Computed values

1. pristine molybdenum (110) substrate, surface Mo atom (bonded to 10 Mo, and to O of the adsorbate; 0.1 Å above the adsorbate-free surface's top heavy atom; one of 2 alike) beside intact adsorbed tricarbonyl(1,3-cyclohexadiene)ruthenium, θ = 0.89 nm⁻²: r2SCAN ΔSCF on r2SCAN+rVV10 geometries (remark: its lab check passed, but had no case like this) core-level Mo 3d5/2 binding energy (from the Fermi level, calibrated to one measured line) 227.85 eV, core-level Mo 3d5/2 binding-energy shift (relative to the substrate's own line) -0.04 eV, initial-state part of the Mo 3d5/2 shift (relative to the substrate's own line) 0.10 eV, final-state (screening) part of the Mo 3d5/2 shift (relative to the substrate's own line) -0.14 eV
2. amorphous Si3N4 with 4.3 NH2 and 4.3 NH per nm², reaction N-H* + WCl5 → N-WCl4* + HCl at a full inhibitor layer of acetic acid (bound by AcOH + NH2* → C2H3O2* + NH3; 4.3 per nm²), 1.16 nm² cell, gas at 10 Pa: transition-state theory on HSE06-D3(BJ)//r2SCAN+rVV10 (remark: not checked against measurements; its edge-sharing tetrahedra may be unusually reactive; one patch of a glass that a learned potential made; the slab has a lower form; with estimated vibrations) log10 of the net rate per site in s⁻¹, ignoring competing reactions (250 °C) -7.5, log10 of the net rate per site in s⁻¹, ignoring competing reactions (400 °C) -6.3, log10 of the net rate per site in s⁻¹, ignoring competing reactions (550 °C) -5.5
3. GaN (wurtzite), Y content 16.7% of cation sites, (0001) film, equibiaxial strain -2%, one SQS realization, cell contents Ga₄₀Y₈N₄₈: r2SCAN+rVV10 effective coordination number of Ga 4.0, mean bond length of Ga 1.943 Å, effective coordination number of Y 4.0, mean bond length of Y 2.196 Å, effective coordination number of N 3.8, mean bond length of N 1.961 Å
4. gaseous CBr2I⁺, singlet, cation of: dibromoiodomethyl radical: ωB97X-D3(BJ) zero-point energy 0.175 eV
5. Si(100)-(2×1) with the dangling bond of every dimer atom saturated by one H, C atom (in C4H9O; bonded to 2 H, O and C) of reacted butanal (turned into C4H9O (with H from the slab, on Si)), θ = 0.85 nm⁻²: r2SCAN+rVV10 (remark: other products may be lower) bond length C-H 1.10 Å, bond length C-O 1.43 Å, bond length C-C 1.51 Å, height above the adsorbate-free surface's top heavy atom 1.9 Å
6. bare Ru(0001), tris(tert-butoxy)(hydroxy)silane adsorbed, 1.01 nm² cell, gas at 10 Pa: transition-state theory on r2SCAN+rVV10 (remark: crowded by its periodic images) log10 of the equilibrium fractional coverage by the intact molecule, ignoring reactions (250 °C) 0.0
7. HfF₄ in the amorphous phase, reaction Hf(C2H5)* + F* + Zn(C2H5)2(g) → Hf(C2H5)2* + ZnF(C2H5)(g) at a top Hf atom (originally bonded to 6 F), 1.39 nm² surface cell: RPBE//r2SCAN+rVV10 (remark: not checked against measurements; one site of one small amorphous model) reaction energy of the ligand's uptake 1.56 eV
8. isolated neutral Cu–Sr atom pair, lowest-lying state found, classical elastic scattering, repulsive part of the interaction, Cu initially at rest, vs. Sr lab kinetic energy: scalar-relativistic r2SCAN (remark: not checked against measurements) nuclear stopping cross section (at 238 eV) 445 eV Å², nuclear stopping cross section (at 714 eV) 837 eV Å², nuclear stopping cross section (at 2379 eV) 1590 eV Å², nuclear stopping cross section (at 7137 eV) 2490 eV Å²